crystal & case & functional & remark & result \\
\hline
amorphous SiO$_2$ with 4.1 OH/nm² & reaction O-H* + O-ZrCl3* → (O)2ZrCl2* + HCl (later ligand exchange; following O-H* + ZrCl4 → O-ZrCl3* + HCl; the grafted Zr is bonded to one O and one OH of the surface), 1.45 nm² supercell & r2SCAN+rVV10 & not checked against measurements; one patch of a glass that a learned potential made & ΔE to the non-interacting products (reaction energy) 0.92 eV; reaction energy to the adsorbed products, before desorption 0.53 eV; energy cost of desorbing the gaseous product from the surface 0.38 eV \\
SiI$_2$CH$_3$(a) → SiICH$_3$(a) + I(a) on the Si-terminated (10$\bar{1}$2) face of TaSi$_2$ & - & optB88-vdW//rev-vdW-DF2 & not checked against measurements; the surface itself rearranges & energy change of the surface reaction, each species adsorbed on its own -0.41 eV \\
formation of SiCl$_3$* and Me-amd* from SiCl$_3$N(C(CH$_3$)(NCH$_3$))(CH$_3$)* on the Si-terminated (011) facet of IrSi (indexed with b < a < c) & Me-amd: N,N'-dimethylacetamidinate & RPBE//rev-vdW-DF2 & not checked against measurements; a lower, chelated state may have been missed & energy change of the surface reaction, each species adsorbed on its own -1.56 eV \\
m-ZrO$_2$($\bar{1}$11) fluorinated to 18.0 F per nm² & ligand transfer F* + BCl3 → Cl* + BFCl2, which hands Cl to a top Zr atom (originally bonded to 5 F and 3 O; already with 2 Cl in place of as many F), 1.33 nm² supercell & RPBE//r2SCAN+rVV10 & not checked against measurements; a surface atom is also pulled from its site; the starting surface has a lower form; the surface is metastable, as it has a lower form & ΔE (separated reactants → separated products) -1.24 eV; energy change from the separated reactants to the products as adsorbed, desorption not included -0.37 eV; desorption energy of the gaseous reaction product -0.87 eV \\
Cl-terminated Si$_{0.5}$Ge$_{0.5}$(100)-(2×1) (one Cl per dimer atom) & reaction SiHCl3 → SiHCl2* + Cl* (opening one of the surface's Si-Ge bonds), surface cell area 1.22 nm² & ωB97M-V//r2SCAN+rVV10 & not checked against measurements; one random arrangement of the alloy & energy of the adsorbed products relative to the separated reactants 1.09 eV \\
amorphous HfO$_2$ with 6.7 OH/nm² & reaction O-H* + Ru(EtCp)2 → O-Ru(EtCp)* + EtCpH (Ru(EtCp)2 = bis(ethylcyclopentadienyl)ruthenium) at a full inhibitor layer of aniline (bound by aniline + OH* → C6H6N* + H2O; 4.2 per nm²), less one molecule per cell,, surface cell area 1.19 nm² & ωB97M-V//r2SCAN+rVV10 & not checked against measurements; one patch of a glass that a learned potential made & energy of the adsorbed products relative to the separated reactants 0.71 eV; reaction energy between isolated reactants and isolated products 1.60 eV \\
the reaction CuCl* + H* → Cu* + HCl* on Al-terminated θ-CuAl2(001) & - & r2SCAN+rVV10//rev-vdW-DF2 & this method puts whole depositions too far uphill; the surface itself rearranges & energy change of the surface reaction, each species adsorbed on its own 1.42 eV \\
silicon (100) surface in the 2×1 reconstruction with one hydrogen atom at each end of every dimer & etch step (*Si)2(*SiH)CH + F2(g) → (*Si)2CHF + *SiHF (F2 breaking the C-Si dimer bond; C in place of the reacting Si atom), cell area 1.18 nm² & HSE06-D3(BJ)//r2SCAN+rVV10 & not checked against measurements & ΔE$_{rxn}$ (separated reactants → product, best site found) -6.33 eV \\
the reaction Mo(CH2CHCH2)(Cp)* → Mo(Cp)* + CH2CHCH2* on Mo(321) & - & r2SCAN+rVV10//rev-vdW-DF2 & this method puts whole depositions too far uphill & energy change of the surface reaction, each species adsorbed on its own -0.12 eV \\
SiH$_2$Br(a) → SiH$_2$(a) + Br(a) on the Si-terminated (110) face of Mo$_3$Si & - & rev-vdW-DF2 & not checked against measurements & energy change of the surface reaction, each species adsorbed on its own -0.20 eV \\
reaction Ti(CH3)2Cp2* + H* → Ti(CH3)Cp2* + CH4* on Si-terminated C54-TiSi2(111) & - & RPBE//rev-vdW-DF2 & this method puts whole depositions too far uphill & energy change of the surface reaction, each species adsorbed on its own -1.00 eV \\
the reaction cyclo[CH2CHCHCHCHCH]* → C6H6* + H* on Co(0001) & - & optB88-vdW//rev-vdW-DF2 & not checked against measurements & energy change of the surface reaction, each species adsorbed on its own -0.56 eV \\